DFT results

Within ωB97M-V/SMD//B3LYP-D4 with no outer waters, the aqueous conversion of [CrCl2(H2O)3] (square pyramidal, quintet) to [CrCl2(H2O)2] (square planar, quintet) (reaction balanced with liquid water) (remark: not checked against measurements) is found to have a standard Gibbs energy change (ΔG°, 25 °C) of 5.3 kJ/mol.
Within r2SCAN-D4//PBE0-D3(BJ), the gas-phase reaction PdCp(allyl) + NH3 → PdCp(NH2) + propene (remark: not checked against measurements; the saddle lies below the separated products; the barrier from the reactants' complex may be much higher) is found to have an enthalpy of activation at 298 K (one step, relative to separated reactants) of 76.8 kJ/mol.
Within PBEsol ΔSCF on r2SCAN+rVV10 geometries, an N atom (in H3N2; bonded to H and N, and to 2 Ru of the surface) of the adsorbed product of the step N2H4 → NHNH2* + H* (N2H4 dissociates at a bond to H) on clean (0001) surface of ruthenium (adsorbed at an areal density of 0.99/nm²) (remark: the product may have lower forms) is found to have a N 1s binding energy (referenced to the Fermi level, calibrated to one measured line) of 399.41 eV.
The reaction Mo(NMe2)3* + H2 → MoH(NMe2)2* + HNMe2 on amorphous Al2O3 surface with 7.2 OH groups per nm² after tetrakis(dimethylamido)molybdenum reacts with O-H* to form O-Mo(NMe2)3* and release dimethylamine (A = 1.11 nm² per cell) was studied in rev-vdW-DF2//r2SCAN+rVV10 (remark: not checked against measurements; a structure isn't fully relaxed; one patch of a glass that a learned potential made; the precursor's own reaction is doubtful; the slab has a lower form), where its reaction energy to the fully separated products, referenced to the separated reactants equals 1.13 eV.
An O atom (bonded to 1 Ga and 2 Zn; 1.92 Å from the defect) at interstitial H (charge -1; as a hydroxyl; nearest metals Zn at 2.4 Å, Zn at 2.5 Å, Ga at 2.8 Å, Ga at 2.9 Å and Zn at 2.9 Å) in amorphous In-Ga-Zn-O (In:Ga:Zn = 1:3:6) was studied in LAK on r2SCAN geometries (remark: such values missed their lab check; a learned potential made the glass; it may ionize in a larger cell; metals trap two of the electrons, and in HSE06 such forms are almost never as stable as charge +1), where its C_Q(¹⁷O) equals 3.61 MHz.
Cu(111) with adsorbed CH3NCH2 was studied in RPBE//rev-vdW-DF2 (remark: the same calculation in rev-vdW-DF2 missed its lab check), where its adsorption energy ΔE_ads (exothermic negative) equals -0.04 eV and its ΔE_form with CH4, NH3 and H2 gases as the energy reference equals 3.28 eV.
Within rev-vdW-DF2//r2SCAN+rVV10, Fe(acac)3 adsorbed on α-cristobalite SiO2(101) with 4.9 single silanols per nm² (molecular adsorbate, areal density 0.61 nm⁻²) (remark: the same calculation in r2SCAN+rVV10 missed its lab check) is found to have an adsorbate binding energy Eb (more negative = stronger binding) of -1.37 eV.
Within ωB97M-V/C-PCM//B3LYP-D4, F⁻ attack on a Si(NH2)3-CH2SiH3 cluster representing SiCN with Si–C bond rupture in aqueous medium (plus 3 explicit H2O, etchant conc. 1 M, proceeding associatively) (remark: this method missed its lab check) is found to have a Δ‡G at 25 °C (greatest increase from the reactants or any preceding local minimum) of 147.6 kJ/mol and a log10 k (Eyring, per bond, k in s⁻¹, 25 °C, 1 M etchant) of -13.1.
Within ωB97M-V without VV10//ωB97X-D3(BJ), gaseous W(CO)4(PH3) (name: tetracarbonyl(phosphine)tungsten) is found to have an electric dipole moment of 5.15 D.
the reaction BCl* → B* + Cl* on Mo(111) was studied in harmonic transition-state theory on optB88-vdW//rev-vdW-DF2 (remark: the same calculation in rev-vdW-DF2 missed its lab check on barriers; the saddle has no imaginary mode on a rigid slab; the saddle is mainly another motion than the bond's breaking), where its log10 kf(200 °C) in s⁻¹ equals 12.3, its log10 kf(300 °C) in s⁻¹ equals 12.3, its log10 kf(400 °C) in s⁻¹ equals 12.4 and its log10 of the reverse rate coefficient in s⁻¹ per surface site at 300 °C, for unit coverages of the reacting species equals 4.5.
Within rev-vdW-DF2//r2SCAN+rVV10, adsorbed BCl3 on unpassivated Si(100) with a p(2×2) buckled-dimer reconstruction (coverage 0.85 per nm², reacted: split into BCl2 (on Si) and Cl (on Si), 1 B-Cl bond opened) (remark: the same calculation in r2SCAN+rVV10 missed its lab check; other products may be lower) is found to have an energy of reactive adsorption from the gas phase, negative for exothermic adsorption of -2.17 eV.
Within PBEsol, Y-doped rutile TiO2 with 2 Y replacing Ti and 1 O vacancy per 8 formula units (lowest-energy configuration found, (101) film coherently strained to MoO2, space group P1) (remark: not checked against measurements) is found to have a minimum Γ-point optical phonon wavenumber (23-atom cell, without LO/TO splitting) of 48 cm-1 and a maximum optical phonon frequency at Γ (23-atom cell, LO–TO splitting neglected) of 811 cm-1.
Within r2SCAN, (Mg, Ti)-codoped w-GaN with Mg on 12.5% and Ti on 12.5% of cation sites (cell and ions relaxed to zero stress, single Ga36Mg6Ti6N48 SQS cell) (remark: the same calculation in r2SCAN+rVV10 missed its lab check) is found to have an ordinary component of the high-frequency dielectric tensor, E ⊥ c of 5.68 and a high-frequency dielectric constant parallel to the c axis of 5.94.
Within r2SCAN on r2SCAN+rVV10 geometries, a surface O atom (bonded to 3 Ti, and to Ga of the adsorbate; level with the adsorbate-free surface's top heavy atom) beside intact adsorbed GaEt3 on TiN(111), with a full layer of O in the places of the next N, and H on one O in three (coverage 1.08 per nm²) (remark: an idealized termination) is found to have a ground-state Bader charge of O of -1.29 e and a Q_Bader of O (final state, incl. core-hole charge) of -0.85 e.
A C atom (bonded to 3 H and N; C-N 1.50 Å; one of 4 alike) of intact adsorbed SiH(NMe2)3 on bare AlN(10-10) (coverage 1.08 per nm²) was studied in PBEsol ΔSCF on r2SCAN+rVV10 geometries (remark: its lab check passed, but had no case like this; at best metastable, as a reacted form is lower), where its C 1s XPS peak position on a binding-energy scale zeroed at the adsorbate-free surface's vacuum level and calibrated with one measured line equals 291.29 eV.
An In atom (bonded to 5 O and 1 H; to 6 O without the defect; 2.30 Å from the defect) at an O vacancy holding one H (charge -1; as H on metal; the missing O was bonded to 1 In, 2 Ga and 1 Zn; nearest metals Ga at 1.9 Å, Ga at 2.2 Å, In at 2.3 Å, Ga at 2.9 Å and Zn at 3.0 Å) in amorphous InGaZnO4 of low density (4.75 g/cm³) was studied in r2SCAN (remark: not checked against measurements; a learned potential made the glass; metals trap two of the electrons, and in HSE06 such forms are almost never as stable as charge +1; without the cell's charged background, about 0.2 eV higher per unit of positive charge; with the core hole its sign may differ), where its In 1s binding energy shift in the initial-state approximation, relative to the In mean in the pristine film equals 0.05 eV and its change in the atom's initial-state In 1s binding energy on introducing the defect equals 0.32 eV.